{"compound": "SiCl2SiCl3(ads) → SiCl3(ads) + SiCl2(ads) on C54-phase TiSi2(111) with Si termination", "method": "harmonic transition-state theory on r²SCAN+rVV10//rev-vdW-DF2", "remark": "the same calculation in rev-vdW-DF2 missed its lab check on barriers", "base-10 logarithm of the forward reaction rate constant in s⁻¹ at 200 °C": 6.5, "base-10 logarithm of the forward reaction rate constant in s⁻¹ at 300 °C": 7.6, "base-10 logarithm of the forward reaction rate constant in s⁻¹ at 400 °C": 8.3, "common logarithm of the rate constant of the back reaction in s⁻¹ per site, at 300 °C and unit coverages": 5.4}
{"compound": "gaseous Ni(acac)2⁺", "system": "doublet, cation of: bis(acetylacetonato)nickel", "method": "ωB97X-D3(BJ)", "remark": "a ground state's spin is unsure", "zero-point energy [eV]": 6.177}
{"compound": "cubic Rh", "space_group": "Fm-3m", "system": "free-standing 1.33 nm thick (100) film, 7 atomic layers", "method": "PBEsol on rescaled r²SCAN geometries", "remark": "not checked against measurements", "E − E_bulk per atom at 0 K [eV atom⁻¹]": 0.356, "energy relative to bulk, normalised to the nominal surface area (T = 0 K) [J m⁻²]": 2.79}
{"compound": "SiHN(CH3)2/NbSi2(10-12) (Si-terminated)", "method": "RPBE//rev-vdW-DF2", "remark": "the same calculation in rev-vdW-DF2 missed its lab check", "formation energy ΔE_f with respect to gaseous CH4, NH3, SiH4 and H2 [eV]": 1.67}